First-principles data

Ge₆SSeTe₄ (space group P3m1) by HLE17 → calculated widest gap near the Fermi level 0.826 eV, calculated gap between filled and empty levels 0.826 eV
Mg₆IrBi₂ (space group P31m), substitutional silver impurity at the iridium site (Ag_{Ir}), 1 out of 6 by vdW-DF-C09 → density of states within about 0.4 eV of the Fermi level 0.334 states/eV per atom
rock-salt indium monoarsenide (space group Fm3̄m), substitutional tantalum impurity at the indium site (Ta_{In}), 1 out of 16 by r²SCAN (remark: doubtful) → substitution energy -0.1 eV
Ag3BiSe4 (space group Pmn21), neutral Ag vacancy (site 1 of 2), 32-atom cell, from the pure elements by r²SCAN (remark: doubtful: a reported test of magnetic order or of stability may not show what is said of it) → formation energy 0.6 eV
In2AlBSb4 (space group P1), neutral In-on-Al antisite, 32-atom cell by N12 → density of states within about 0.4 eV of the Fermi level 0.099 states/eV per atom
MgV₂O₄ (space group I4₁/amd), substitutional manganese impurity at the vanadium site (Mn_{V}), 1 out of 8 by HSE06 (remark: not the ground state) → net spin moment of the cell 18 μB, largest spin moment on one atom 3.678 μB
Cu₂HgSiS₃Te (space group Cm), substitutional germanium impurity at the silicon site (Ge_{Si}), 1 out of 4 by PBEsol → substitution energy 0.6 eV
NbVC (space group C2/m) by r²SCAN → volume 13 Å³/atom
Sr₂Ni₃ (space group Immm), (100) surface plane, 4.2 Å thick by HISS → calculated band gap 0.0 eV
GaAlNSb (space group Cc), (010) surface, 11.2 Å film by r²SCAN → ionization potential 4.6 eV
SrCa2Zn2Si2 (space group R-3m) by PBEsol (remark: without LO-TO splitting) → highest zone-center phonon 325 cm-1
trilead tetraoxide (space group Pbam), substitutional thallium impurity at the lead site (Tl_{Pb}) (site 1 of 2), Tl doping level: 16.7% by r²SCAN (remark: doubtful) → lattice constant a 6.717 Å, lattice constant b 10.06 Å
Ca₄Nb₄SnGe₃ (space group Amm2) by HISS (remark: doubtful: it includes the strain energy of another functional's geometry) → energy of mixing from CaNbGe and CaNbSn in the I4/mmm structure 10.41 meV/atom
Au₂Ga₂Sn (space group P6₃/mmc) by PBEsol → bulk modulus 89 GPa
chalcopyrite AgAlSe2 (space group I-42d) by HISS → calculated widest gap near the Fermi level 2.777 eV, calculated gap between filled and empty levels 2.777 eV [observed: band gap = 2.55 eV (chalcopyrite)]
Cs₂TlAs (space group P2₁/m) by N12-SX → calculated widest gap near the Fermi level 0.336 eV, calculated gap between filled and empty levels 0.336 eV